Calculated properties

- tetragonal Ag3GeS4 (I-42m): rev-vdW-DF2 heat of formation -0.24 eV per atom
- orthorhombic Ba4SeTe3 (Pmmm): LDA reciprocal of the direction-averaged inverse hole effective mass 0.359 m_0
- Cs2Rb2OIBr (I4mm): LDA (remark: doubtful: it includes the strain energy of another functional's geometry) heat of formation -1.64 eV per atom
- Ni2PdIn (P4/mmm), on the lattice of Ni2AuIn: OFR2 density of states N(E) averaged over approximately E_F ± 0.2 eV 0.908 states/eV per atom, spin polarisation near the Fermi level -51.15 %, maximum atom-resolved spin moment 0.305 μ_B
- cubic intermetallic Rh7Co (Fm-3m): PBEsol (remark: not the ground state) heat of formation 0.04 eV per atom
- tetragonal intermetallic TaRu2RhAl2 (P4mm): PBEsol electron-phonon resistivity at 300 K 36.1 uOhm cm
- orthorhombic intermetallic TaRh2 (Cmcm), -3.6% biaxial strain in the (010) plane: HSE06 mean atomic volume 14.4 A^3/atom
- rhombohedral Ga3In2P4As (R3m): r2SCAN effective mass of electrons 0.12 m_0